uncovered (110) face of tantalum, surface Ta atom (bonded to 10 Ta, and to Mo and 2 Cl of the adsorbate; level with the adsorbate-free surface's top heavy atom; one of 2 alike) beside intact adsorbed MoCl5, coverage 0.81 per nm² by r2SCAN+rVV10 (remark: at best metastable, as a reacted form is lower) => shortest bond length Ta-Ta 2.75 Å, longest bond length Ta-Ta 3.54 Å, bond length Ta-Mo (to the adsorbate) 2.62 Å, bond length Ta-Cl (to the adsorbate) 2.73 Å